compound & space group & system & method & remark & result & measured \\
\hline
NaSb & P2$_{1}$/c & electrons as charge carriers & HSE06 with spin–orbit coupling & - & maximum PF/τ at 300 K with a Seebeck coefficient of at least 100 μV/K in magnitude 4.8 ×10¹⁰ W/(m K² s) & - \\
Al2CO & R-3m & - & r²SCAN & without LO-TO splitting & highest-frequency Γ mode without LO–TO splitting 786 cm^-1 & - \\
TeSe$_{5}$ & C2 & - & r2SCAN+rVV10 and r2SCAN & - & electron Fröhlich coupling constant 0.162; electron polaron stabilization energy 2.5 meV; effective mass of the electron polaron 0.18 m0; average longitudinal optical (LO) phonon energy 15 meV & - \\
Ag2HgSiSe2S2 & Fmm2 & - & r2SCAN with spin–orbit coupling & The undoped crystal's own electrons and holes change the coefficient by 10 μV/K or more up to 10¹⁸ per cm³ at 600 K and up to 10¹⁹ at 900 K, and the second set's often at heavier doping and lower temperature too. Those values, of which some even have their sign reversed, hang on the gap, and on giving electrons and holes the same relaxation time. r2SCAN usually makes a gap too narrow. HSE06 gives these bands a gap of 1.08 eV & ratio of a-axis electrical conductivity to relaxation time at 300 K without doping 0.00031 ×10¹⁸ per Ω m s; ratio of a-axis electrical conductivity to relaxation time at 600 K without doping 0.065 ×10¹⁸ per Ω m s; ratio of a-axis electrical conductivity to relaxation time at 900 K without doping 0.48 ×10¹⁸ per Ω m s; intrinsic σ/τ along b at 300 K 0.00037 ×10¹⁸ per Ω m s; intrinsic σ/τ along b at 600 K 0.080 ×10¹⁸ per Ω m s; intrinsic σ/τ along b at 900 K 0.60 ×10¹⁸ per Ω m s & - \\
Sr$_{2}$NbVO$_{6}$ & I4/m & - & r2SCAN+U and HSE06 & - & highest longitudinal-optic (LO) polar mode frequency 780 cm^-1 & - \\
CdInAsS & R3m & - & r2SCAN+rVV10 & - & volume 26.7 Å^3/atom & - \\
lutetium pyrosilicate & C2/m & - & r²SCAN & - & mean Lu on-site force constant 263 N/m; mean Si on-site force constant 725 N/m; mean O on-site force constant 310 N/m & - \\
sodium hydroxide & P2$_{1}$/m & - & r2SCAN+rVV10 & - & hull distance 10 meV atom⁻¹; cohesive energy of the solid 3.57 eV atom⁻¹; crystallographic density D$_{x}$ 2.28 g cm⁻³ & NaOH (Cmcm): cohesive energy 999.75 kJ/mol (enthalpy of atomisation at 298.15 K), density 2.03 g/cm³ \\
Ga$_{2}$TeS$_{2}$ & I4$_{1}$md & at 600 K & r2SCAN+rVV10 & - & κ$_{ph}$ ∥ a 2.0 W/(m·K); lattice thermal conductivity along [010] 2.0 W/(m·K); lattice thermal conductivity along the c axis 2.2 W/(m·K) & - \\
lithium rubidium sulfate & P2$_{1}$/c & p-type transport & r2SCAN with spin–orbit coupling & The holes are so heavy that they may hop rather than move in bands, which the calculation assumes & Seebeck coefficient (1e+18 cm⁻³ doping, 600 K) 834 uV/K; Seebeck coefficient (1e+19 cm⁻³ doping, 600 K) 636 uV/K; Seebeck coefficient (1e+20 cm⁻³ doping, 600 K) 437 uV/K; Seebeck coefficient (1e+21 cm⁻³ doping, 600 K) 240 uV/K & - \\
In2SiF6 & Fmmm & - & HSE & - & electronic part of the relative permittivity (ε$_{el}$) 3.21; optical refractive index 1.79; optical anisotropy Δn 0.167; electronic zero-frequency reflectivity R(0) 0.080; α$_{e}$ 14.4 Å³ per formula unit & - \\
Ag$_{2}$Ta$_{4}$O$_{11}$ & R$\bar{3}$c & at 300 K & r²SCAN & - & κ$_{ph}$ ∥ a 1.3 W/(m·K); lattice thermal conductivity along [010] 1.3 W/(m·K); lattice thermal conductivity along the c axis 2.0 W/(m·K) & - \\